- Sr3NpO6 in #148: r2SCAN+U E_f -3.25 eV per atom [observed: Sr3NpO6 (phase not stated): formation enthalpy -3125.8 kJ/mol, or -3.2397 eV/atom (single crystal, 298 K)]
- Pd12Cu3Al in #123: r²SCAN Pd 4d orbital occupancy per atom 9.3, band center ε_4d − EF of occupied Pd states -2.72 eV, Cu 3d orbital occupancy per atom 9.8, band center ε_3d − EF of occupied Cu states -2.12 eV, Al 3p orbital occupancy per atom 2.0, band center ε_3p − EF of occupied Al states -4.00 eV